DFT results

[LDA (VWN)] TiSeTe, freestanding sheet, lattice parameters set to HfSeTe values: DOS within ~0.2 eV of EF = 0.269 states/eV per atom
[DFT-PBEsol] Heusler Ru2TiSn [Fm-3m]: DOS within ~0.2 eV of EF = 0.135 states/eV per atom, shear modulus (VRH average) = 116.6 GPa, modulus of elasticity (Hill average) = 299.1 GPa, elastic stiffness constant C11 = 384.5 GPa, elastic stiffness constant C12 = 151.0 GPa, elastic stiffness constant C44 = 116.5 GPa
[DFT-PBE] hexagonal TaVSe2Te2 [P-6m2], lattice parameters set to TaNbSe2Te2 values: DOS within ~0.2 eV of EF = 0.917 states/eV per atom, spin polarization ratio near the Fermi energy = -19.64 %, maximum atom-resolved spin moment = 0.799 μ_B
[DFT (LDA)] Laves phase CsBi2 [Fd-3m] (remark: doubtful): DOS within ~0.2 eV of EF = 0.719 states/eV per atom
[DFT-PBEsol] rock-salt GaP [Fm-3m]: DOS within ~0.2 eV of EF = 0.528 states/eV per atom, average band velocity magnitude at EF = 8.390 10⁵ m/s, E − EZB = 346.7 meV/atom
[DFT-PBE] B2 RuAl, (001)-plane biaxial strain: +2.4%, cell clamped out of plane: DOS within ~0.2 eV of EF = 0.849 states/eV per atom, average band velocity magnitude at EF = 5.234 10⁵ m/s, E_strained − E_unstrained = 21.20 meV/atom, mean in-plane stress (negative in compression) = 9.765 GPa
[DFT (LDA)] B1 HfN, -1% [001] uniaxial strain: DOS within ~0.2 eV of EF = 0.304 states/eV per atom, average band velocity magnitude at EF = 10.89 10⁵ m/s
[DFT (LDA)] hexagonal LaRu3Si2 [P6/mmm]: DOS within ~0.2 eV of EF = 0.912 states/eV per atom
[WC] cubic NiZn4 [Im-3m] (remark: doubtful): DOS within ~0.2 eV of EF = 0.264 states/eV per atom
[rSCAN] hexagonal Pd3Ni3GeSi2 [P-6]: DOS within ~0.2 eV of EF = 0.240 states/eV per atom
[DFT (LDA)] trigonal Ge2Ti2Te5 [P-3m1], +2% [11-20] uniaxial strain: DOS within ~0.2 eV of EF = 0.765 states/eV per atom
[PW91] monoclinic NbMoS3 [P21/m], +2.25% shear deformation between [001] and [010]: DOS within ~0.2 eV of EF = 0.354 states/eV per atom
[DFT-PBEsol] trigonal LaCeCu2Sn2 [P-3m1], +3% (11-20) biaxial strain: DOS within ~0.2 eV of EF = 1.438 states/eV per atom, spin polarization ratio near the Fermi energy = 76.22 %, maximum atom-resolved spin moment = 0.769 μ_B
[DFT-PBE] HfSSe, sheet, on the lattice of MoSSe: DOS within ~0.2 eV of EF = 0.439 states/eV per atom
[DFT-PBE] trigonal PbAl2SnO6 [P-3m1] (remark: doubtful): DOS within ~0.2 eV of EF = 0.095 states/eV per atom
[PW91] hexagonal PtPdGe [P-62m]: DOS within ~0.2 eV of EF = 0.240 states/eV per atom